r²SCAN+rVV10 predicts that the (001) surface of strontium gallium arsenide (Sr$_3$Ga$_2$As$_4$) (C2/c, #15) has a surface energy σ of 0.72 J/m^2.

DFT-r2SCAN predicts that the (101) surface of chalcopyrite BeSnAs$_2$ has a surface energy σ of 0.83 J/m^2.

DFT-r2SCAN predicts that the (201) surface of Ca2Pt4GaGe3 (P-4m2) has a surface energy σ of 1.01 J/m^2.

DFT-r2SCAN gives the (001) surface of cesium yttrium selenide (CsYSe$_4$) (P4/nbm, #125) (remark: may be polar) a surface energy σ of 0.75 J/m^2.

DFT-r2SCAN predicts that the (212) surface of hafnium nitride (Hf$_7$N$_8$) (P$\bar{1}$, #2) has a surface energy σ of 1.57 J/m^2.

DFT-r2SCAN predicts that the (011) surface of tungsten molybdenum manganese boride (W$_2$MoMn$_3$B$_4$) (Amm2, #38) has a surface energy σ of 2.89 J/m^2.

r²SCAN+rVV10 predicts that the (110) surface of Hg2Ir2O7 (Fd-3m) has a surface energy σ of 1.62 J/m^2.

DFT-r2SCAN gives the (312) surface of TaW7 (P4/mmm) a surface energy σ of 3.71 J/m^2.